Crystal  Symmetry  Functional  Result
trigonal Zn<sub>4</sub>GeSiO<sub>8</sub>  P3m1, trigonal  rigid-ion Morse (force field)  elastic constant C44 58.05 GPa; Poisson's ratio (Hill average) 0.357; longitudinal speed of sound in a polycrystal 5.500 km/s; transverse speed of sound in a polycrystal 2.597 km/s; elastic Debye temperature 394.6 K
rhombohedral In<sub>2</sub>GaAlSb<sub>4</sub>  R3m, rhombohedral  LDA  elastic constant C44 23.77 GPa; Poisson's ratio (Hill average) 0.280; Vickers hardness (empirical estimate) 3.921 GPa; longitudinal speed of sound in a polycrystal 3.940 km/s; transverse speed of sound in a polycrystal 2.179 km/s; elastic Debye temperature 230.4 K